Simulation summary

Crystal; Space group; System; Method; Result; lab value
AlBNP(11-20); P3m1, No. 156; film thickness 11.1 Å; GGA-PBEsol; electron affinity 3.5 eV; -
In6Se5S; Cm; sheet, 1 layer; PBE+D3(BJ); cleavage energy 0.3 J/m²; -
Ge2LaMn2; I4/mmm, No. 139; -; GGA-PBEsol; net moment 0.7 μB per atom; saturation moment per atom = 0.62 μB (single crystal, 0 K, magnetization)
Sc2O3; R-3c; (10-11) surface, 4.4 Å film; MACE-MPA-0 (machine-learned potential); surface energy 1.3 J/m²; -